crystal	symmetry	system	theory	remark	result
In substituting for one Si atom at a depth of 3.0 Å in Co/Si-terminated CoSi(100)	-	-	rev-vdW-DF2	this method missed its lab check on pure metals; the clean slab may be magnetic	E_subst for In replacing Si, with μ(In) = E(InH₃, gas) − (3/2)E(H₂, gas) and μ(Si) = E(solid Si) per atom 0.43 eV
reaction RhCp(CO)2(g) + 5 NH3(g) → Rh(s) + 5 HCN(g) + 2 CO(g) + 15/2 H2(g)	-	-	rev-vdW-DF2	this method missed its lab check, putting depositions too far uphill	ZPE-uncorrected reaction energy (electronic energies only) 11.40 eV; free energy change of the reaction at 200 °C, 1 bar of each gas 4.10 eV; free energy change of the reaction at 300 °C, 1 bar of each gas 2.96 eV; free energy change of the reaction at 400 °C, 1 bar of each gas 1.80 eV
amorphous InGaZnO₄ quenched at 3 K/ps	-	Ga atom (bonded to 5 O at 1.80 to 2.15 Å), pristine, quenched model 2	r2SCAN with semicore states	such values missed their lab check; a learned potential made the glass	C_Q(⁷¹Ga) 14.0 MHz
aqueous conversion of [Zr(O2)2(H2O)4] (distorted dodecahedral, singlet, ligand bound by 4 O) to [Zr(HO2)(O2)(OH)(H2O)3] (dodecahedral, singlet, ligand bound by 3 O and 1 OH, protonated at coordinated O)	-	balanced by liquid water; ligand, in any protonation state: peroxide	r2SCAN-D4/SMD//B3LYP-D4 with no outer waters	not checked against measurements	Gibbs energy change under standard-state conditions at 25 °C 3.4 kJ/mol
Cl⁻ + HCO⁺ ion-pair channel of gas-phase HCOCl under electron impact	-	-	r2SCAN-D4//ωB97X-D3(BJ)	not checked against measurements	thermochemical onset at 0 K 8.45 eV
Ba-substituted perovskite SrTiO₃ (4 Ba on Sr sites per 8 formula units)	-	one quasi-random cell, (110) film at +2% biaxial strain, space group Cc	r2SCAN+rVV10	not checked against measurements; for one orientation of the dopants	O-projected weight of the valence band edge 0.99; Ti contribution to the conduction band minimum 0.90; O contribution to the conduction band minimum 0.08
CH₃CHCH(ads) → CH₂CHCH(ads) + H(ads) on Si-terminated tetragonal WSi₂(112)	-	-	harmonic transition-state theory on optB88-vdW//rev-vdW-DF2	the same calculation in rev-vdW-DF2 missed its lab check on barriers	log10(k_f/s⁻¹) at 200 °C 5.2; log10(k_f/s⁻¹) at 300 °C 6.3; log10(k_f/s⁻¹) at 400 °C 7.1; 300 °C reverse rate constant per site at unit coverages, log10(k/s⁻¹) 4.9
gaseous SiH2(SMe2)	-	name: (dimethyl sulfide)dihydridosilicon	ωB97X-D3(BJ)	-	Si(center)–H(ligand) distance 1.525 Å; R_Si–S 2.300 Å; θ(H–Si–H) 95 deg; minimum bond angle θ(H–Si–S) 87 deg; max. bond angle H-Si-S 89 deg
the reaction Mo(PhEt)2* → Mo(cyclo[C(CHCH3)CHCHCHCHCH])(PhEt)* + H* on Mo(110) precovered with 9.1 O per nm²	-	1.75 nm² cell, PhEt: ethylbenzene	r2SCAN+rVV10//rev-vdW-DF2	this method puts whole depositions too far uphill; includes a transfer of charge that depends on the cell, and is probably overstated	reaction energy with each species adsorbed separately -1.94 eV
atomic O adsorbed on hydroxylated monoclinic HfO2(-111), with 2.3 terminal OH, 2.3 bridging OH and 2.3 H2O per nm²	-	coverage of 0.76 nm⁻²	r2SCAN+rVV10	-	slab deformation energy 0.60 eV; interaction energy between the deformed adsorbate and the deformed surface -3.10 eV; nonlocal vdW term of the adsorption energy -0.12 eV; adsorption ΔZPE 0.08 eV; highest harmonic ν̃ of the adsorbate 913 cm⁻¹
CH₂CNCH₂* dissociation to CH₂NC* + CH₂* on CoSi₂(111)-Si	-	-	harmonic transition-state theory on r2SCAN+rVV10//rev-vdW-DF2	the same calculation in rev-vdW-DF2 missed its lab check on barriers	log10(k_f/s⁻¹) at 200 °C 7.5; log10(k_f/s⁻¹) at 300 °C 8.6; log10(k_f/s⁻¹) at 400 °C 9.3; 300 °C reverse rate constant per site at unit coverages, log10(k/s⁻¹) 7.7
hexagonal gallium(III) nitride	-	Mn incorporated on the Ga sublattice, charge state -1, 5 unpaired electrons, free-carrier scattering neglected, defect concentration 1 × 10²⁰ cm⁻³, T = 300 K, RTA	HSE06 (partly with r2SCAN force constants) + T-matrix and Boltzmann transport	the same calculation in r2SCAN missed its lab check on dopants that give free carriers; the defect's scattering is probably a little low; leaves out scattering by the defect's spin or reorientation	phonon frequency at 50% thermal conductivity accumulation 2.7 THz; Λ_ph at 50% cumulative κ_ph 550 nm
an isolated pair of neutral Sc and Ta atoms	-	lowest electronic state found, head-on collision, by centre-of-mass energy	scalar-relativistic CCSD(T)	not checked against measurements; lacks spin-orbit coupling, which matters here; less sure, as one determinant describes the pair poorly	classical turning point at 1 eV 1.816 Å
clean W(110)	-	reaction HfCp(NMe2)3 → Hf(C5H5)(NMe2)2* + NMe2* (HfCp(NMe2)3 = (cyclopentadienyl)tris(dimethylamido)hafnium) at a full inhibitor layer of pyrrole (bound by pyrrole → C4H4N* + ½ H2; 4.7 per nm²), less one molecule per cell,, 1.48 nm² surface unit cell, gas-phase pressure of 10 Pa	transition-state theory on rev-vdW-DF2//r2SCAN+rVV10	not checked against measurements; from a constrained structure, not a true saddle; the inhibitors move aside, over an unknown barrier; with estimated vibrations	log10 of the rate constant from the adsorbed state in s⁻¹ at 250 °C -16.5
cubic zinc telluride (ZnTe)	F4̄3m	Fe on Zn's site at the intrinsic stacking fault on (111), q = +1	DFT-r2SCAN	-	magnetic moment of Fe at the site nearest the fault plane 3.68 μB; local magnetic moment on Fe in the bulk-like region away from the fault 3.68 μB
polar o-phase (Pca21) Hf₀.₅Zr₀.₅O₂ (101) film with 8 layers of metal ions and vacuum on both sides	-	polar axis c, Hf and Zr in alternate planes, in-plane lattice relaxed, with areas as cut, with 1 × (OH⁻ added on the positive face and H⁺ added on the negative face) per 37 Å² cell	r2SCAN+rVV10	not checked against measurements	average Bader charge on the cations of cation plane 1, counting from the surface with positive polarization charge 2.60 e; average Bader charge on the cations of cation plane 2, counting from the surface with positive polarization charge 2.65 e; average Bader charge on the cations of cation plane 3, counting from the surface with positive polarization charge 2.67 e; average Bader charge on the cations of cation plane 4, counting from the surface with positive polarization charge 2.67 e; average Bader charge on the cations of cation plane 5, counting from the surface with positive polarization charge 2.67 e; average Bader charge on the cations of cation plane 6, counting from the surface with positive polarization charge 2.67 e
atomic carbon adsorbed on the aluminum-terminated (100) surface of RuAl	-	C at 1.4 at./nm², strongest binding site	rev-vdW-DF2	-	greatest distance moved by a host atom 0.29 Å; energy cost of distorting the host lattice 0.80 eV
Hf-doped rutile TiO₂ (1 Hf replacing Ti in 8 formula units)	-	epitaxial (110) film, 0% misfit strain, C2/m phase, ideal rutile frame with a ≤ b	PBEsol on r2SCAN+rVV10 geometries	not checked against measurements; for one orientation of the dopants	mean Born effective charge Z*_aa of O -3.00 e; ⟨Z*_bb⟩ of O -3.00 e; average dynamical effective charge of oxygen in the c direction -3.67 e
amorphous In-Ga-Zn oxide (In:Ga:Zn = 3:2:1)	-	In atom (with a share of the trapped electrons; neighbours O at 2.13, 2.21 and 2.46 Å; nearest metal Ga at 2.89 Å; 3.28 Å from the defect) at interstitial H (charge -1; as a hydroxyl; nearest metals Ga at 2.4 Å, Zn at 2.6 Å, In at 2.7 Å, Ga at 2.8 Å and In at 2.9 Å)	HSE06 on r2SCAN geometries	such values missed their lab check, which had only other elements; a learned potential made the glass; it may ionize in a larger cell; metals trap two of the electrons, and in HSE06 such forms are almost never as stable as charge +1; the sign means little, as η is near 1	C_Q (e²qQ/h) of ¹¹⁵In -311 MHz; electric-field-gradient (EFG) asymmetry η 0.96
free pair of neutral phosphorus and tellurium atoms	-	lowest electronic state found, unrestricted calculation	scalar-relativistic r2SCAN	-	expectation value of the total spin-squared operator S² at r = 1.2 Å 0.76; expectation value of the total spin-squared operator S² at r = 1.3 Å 0.76; expectation value of the total spin-squared operator S² at r = 1.4 Å 0.76; expectation value of the total spin-squared operator S² at r = 1.5 Å 0.76; expectation value of the total spin-squared operator S² at r = 1.6 Å 0.76; expectation value of the total spin-squared operator S² at r = 1.8 Å 0.76
amorphous InGaZnO_x (In/Ga/Zn molar ratio 3/1/1)	-	O atom (bonded to 1 In and 2 Ga; 3.77 Å from the defect) at interstitial H (charge +1; as a hydroxyl; nearest metals In at 2.6 Å, In at 2.7 Å, In at 2.8 Å, Ga at 2.8 Å and In at 3.0 Å)	HSE06 on r2SCAN geometries	such values missed their lab check; a learned potential made the glass	¹⁷O quadrupolar coupling constant C_Q 4.79 MHz
aqueous cleavage of the Ga-O bond of [Ga(H2O)5-OH2]³⁺ by water	-	+3 explicit H2O, pure H2O, H2O exchange	DLPNO-CCSD(T)/CBS//B3LYP-D4 plus ωB97M-V/SMD solvation	this method missed its lab check; the change with temperature is unreliable; continuum solvation is poor at so high a charge; ωB97M-V's barriers on metals are below measured ones	log₁₀(k_TST/s⁻¹) per bond (pure H₂O, 80 °C) 5.5; log₁₀(k_TST/s⁻¹) per bond (pure H₂O, 160 °C) 6.8
β-trisilicon tetranitride	-	Ir interstitial defect, lowest-energy structure taken separately for each charge	DFT-HSE06	not checked against measurements	ΔV_rel (q = -1, E_F = E_V) 4.6 Å^3; Ω_rel for q = -1 with E_F at the conduction-band minimum 2.4 Å^3; rate of change of the formation energy with equibiaxial tensile strain in (001), charge -1, Fermi level at the top of the valence band -40 meV/%; rate of change of the formation energy with uniaxial-stress tensile strain along [100], q = -1, Fermi energy at the valence band edge, lowest value over orientations -158 meV/%; max. dE_f/dε over orientations (uniaxial stress ∥ [100], tensile ε > 0, q = -1, E_F = E_VBM) 116 meV/%
amorphous-phase Ga₂O₃	-	O atom (bonded to 3 Ga at 1.84 to 2.10 Å), pristine, quenched model 2	DFT-r2SCAN	such values missed their lab check; a learned potential made the glass	¹⁷O quadrupolar coupling constant C_Q 3.78 MHz; electric-field-gradient (EFG) asymmetry η 0.09
O₃/freestanding 1L-MoS₂ with V_S in the top S plane at a concentration of 1 per 16 sites of that plane	-	non-dissociative adsorption, θ = 0.72 nm⁻²	r2SCAN+rVV10	at best metastable, as a reacted form is lower in r2SCAN+rVV10	shortest bond from adsorbate O to surface Mo 2.07 Å; largest change in d(O–O) from the free to the adsorbed molecule 0.158 Å
BH₂N(C(CH₃)(NCH₃))(CH₃)(ad) on the copper (111) crystal face	-	-	rev-vdW-DF2	-	adsorption zero-point energy difference, adsorbed minus free state 0.01 eV; Bader net charge Q_ads -0.29 e; work-function difference between the surface with and without the adsorbate, one adsorbate per 0.9 nm² -1.55 eV; highest unscaled harmonic adsorbate frequency ω_max 3085 cm⁻¹
wurtzite Al0.67Sc0.33N with Hf on 6.25% of the cation sites and compensating vacancies on 2.08% of the cation sites	-	stress-free, one quasi-random Al28Sc16Hf3N48 cell, uniform polarization reversal through the layered hexagonal structure	r2SCAN+rVV10	-	mean anion displacement relative to the cations 0.891 Å; effective anion charge averaged over the switching path -3.06 e
bixbyite indium sesquioxide	Ia3̄	complex formed by F incorporated on the O sublattice and Si incorporated on the In sublattice, charge +2, on the In site with 6 O at 2.13 to 2.23 Å, atom: Si with 4 O at 1.67 to 1.70 Å, part of the defect	DFT-r2SCAN	-	ground-state q_Bader(Si) 3.16 e
silicon (100) surface, initially bare with p(2×2) buckled dimers, after adsorption of 0.8 × 10¹⁴ HBr molecules/cm²	-	reaction HBr(g) → HBr(surface, split or whole), in-plane supercell area: 1.18 nm2	RPBE//r2SCAN+rVV10	r2SCAN+rVV10 missed its lab check on metals	cumulative average reaction energy up to this coverage, starting from zero -2.37 eV
reaction Ru(CH3C(O)CHC(CH2)O)(acac)(CO)2* → Ru(acac)(CO)2* + CH3C(O)CHC(CH2)O* on Ru(0001) precovered with 15.7 Si per nm²	-	1.59 nm² cell, acac: acetylacetonate	RPBE//rev-vdW-DF2	the search may have missed a lower arrangement of the layer; the barrier may be far too high, as the top wasn't joined to the reactant; no saddle, as the path falls straight to the products; further bonds break past the saddle	maximum of the proposed path's energy profile (separately adsorbed products set to zero) 3.27 eV
(101̄0)-cut slab of B4 (wurtzite, P63mc) AlN with 6 cationic layers and vacuum on both sides	-	clean surface, 3×2 supercell	r2SCAN+rVV10	not checked against measurements	avg. bond length (cation layer no. 1 from the surface, top/bottom avg.) 1.840 Å; avg. bond length (cation layer no. 2 from the surface, top/bottom avg.) 1.888 Å; avg. bond length (cation layer no. 3 from the surface, top/bottom avg.) 1.887 Å
wurtzite Al0.75Sc0.25N with La on 16.7% of the cation sites	-	(0001) film at 0% biaxial strain, one quasi-random Al28Sc12La8N48 cell	DFT-r2SCAN	the same calculation in r2SCAN+rVV10 missed its lab check	ordinary component of the high-frequency dielectric tensor, E ⊥ c 5.65; extraordinary component of the high-frequency dielectric tensor, E ∥ c 5.76